Calculated properties

1. IrGd₂O₆ [#150]: r2SCAN meta-GGA net magnetic moment μ 0.00 Bohr magnetons per atom
2. Hf₂TeS₃ [#164]: HSE06 hybrid DFT calculated band-gap energy 0.71 eV
3. spinel cadmium aluminate [#227]: r2SCAN meta-GGA V/N 10.5 Å³/atom
4. strontium peroxide (SrO₂) [#15], (10-1) surface plane: r2SCAN meta-GGA γ_surf 0.49 J/m^2
5. PtEr₆I₁₀ [#2], no spin: r2SCAN+rVV10 (remark: 4f levels left out) calculated direct band gap 0.83 eV
6. BeGeAs2 [I-42d]: r2SCAN+rVV10 formation energy -0.24 eV/atom
7. stannum indium sulfide (In₄SnS₈) [#160], Cu in an interstitial position (Cuᵢ): r2SCAN+rVV10 (remark: may include the filling of a band) Cu binding energy (one added atom) 0.52 eV
8. Cd(HF)F₂·H₂O [#36]: HSE06+D3 calculated direct band gap 5.94 eV, calculated Eg (with SOC) 5.77 eV, mass density 3.59 g/cc, decomposition energy (negative if stable) 50 meV per atom
9. In₂Hf₅B₈ [#12]: r2SCAN meta-GGA net magnetic moment μ 0.00 Bohr magnetons per atom
10. Au₄Ti₃N₂ [#164]: DFT (PBEsol) bulk modulus B 191 GPa
11. Zn₇Hg₃Si₁₀As₂₀ [#5], (110) surface plane: r2SCAN meta-GGA (remark: may be polar) γ_surf 0.78 J/m^2
12. Al₇MnF₂₄ [#2]: r2SCAN0 mass density 3.36 g/cc, decomposition energy (negative if stable) 14 meV per atom
13. KSrSiTe3 [C2/m]: r2SCAN meta-GGA net magnetic moment μ 0.00 Bohr magnetons per atom
14. zinc silicon nitride (ZnSiN₂) [#156]: HSE06 hybrid DFT formation energy -0.46 eV/atom
15. Fe₃BaSi₃ [#176]: r2SCAN meta-GGA maximum local magnetic moment 2.44 Bohr magnetons, net magnetization 0.01 T, Fermi-level spin polarization magnitude 7 %, FM stabilisation energy against the most favourable competing order -55 meV per magnetic atom
16. Ba₁₂CsO₁₂ [#69]: r2SCAN+rVV10 V/N 26.1 Å³/atom